{"formula": "MgRu4Os2Al2Si7", "sg": "P-1", "xc": "r2SCAN", "average volume per atom [Å^3/atom]": 14.1}